## monoclinic In2AuSb3 (Cm, no. 8), Si atom occupying an In lattice site, 1/10 substitution
DFT-PBEsol results
length of lattice vector a: 7.651 Å
b lattice parameter: 13.73 Å
lattice parameter c: 4.511 Å
average distance from the dopant site to its 4 nearest neighbors: 2.606 Å
change in average atomic volume: -1.523 %

## cubic Ta3TiC4 (Pm-3m, no. 221)
DFT-PBE results
length of lattice vector a: 4.443 Å

## TiVS4 (P2/m)
PBE+D3(BJ) results
length of lattice vector a: 5.538 Å
b lattice parameter: 3.247 Å
lattice parameter c: 5.633 Å
density ρ: 3.722 g/cc
average nearest-neighbour interatomic distance: 2.363 Å
lattice parameter β (conventional cell): 90.03 °

## trigonal Hf2ZrS6 (P-3m1, no. 164), Se atom occupying a S lattice site (site 1 of 3), 1/24 substitution
PBE+D3(BJ) results
length of lattice vector a: 3.619 Å
lattice parameter c: 17.28 Å
average distance from the dopant site to its 3 nearest neighbors: 2.663 Å
change in average atomic volume: 0.619 %